## copper [Fm-3m], silver on the copper sublattice at the γus configuration for (110) slip by 1/2[1-10]
DFT (r2SCAN) results
Bader charge of Ag at the site nearest the fault plane: -0.14 e
dNN(Ag), site closest to fault plane: 2.433 angstrom
Bader charge on Ag in the bulk-like region far from the fault: -0.17 e
nearest-neighbor distance of Ag far from the fault: 2.59 angstrom
V_rel (far from the fault): 6.2 Å³

## dimolybdenum nitride [I4_1/amd], vacancy-mediated migration of Ag, substituting for Mo, as a complex with a vacant Mo site
DFT (r2SCAN) results
net Bader charge of the Ag atom in the transition state: -0.02 e
local magnetic moment on Ag in the transition state: 0.03 μB
defect relaxation volume in the saddle-point configuration: 5.0 Å³
minimum Ag-N distance at the transition state: 2.23 angstrom
minimum Ag-Mo distance at the transition state: 2.59 angstrom

## iridium [Fm-3m], vacancy-mediated migration of Ag, substituting for Ir, as a complex with a vacant Ir site
DFT (r2SCAN) results
net Bader charge of the Ag atom in the transition state: 0.20 e
local magnetic moment on Ag in the transition state: 0.0 μB
defect relaxation volume in the saddle-point configuration: 0.6 Å³
minimum Ag-Ir distance at the transition state: 2.71 angstrom

## Ag_i in amorphous TaB2, starting positions at the largest voids, after relaxation, mean over sites
DFT (r2SCAN) results
remark: a learned potential made the glass
electrons lost by Ag at its resting site (Bader analysis): -0.18 e
Bader atomic volume of Ag in the relaxed resting position: 14.8 Å³
magnetic moment of Ag at its equilibrium site: 0.0 μB
nearest-neighbor distance of Ag in the relaxed structure: 2.19 angstrom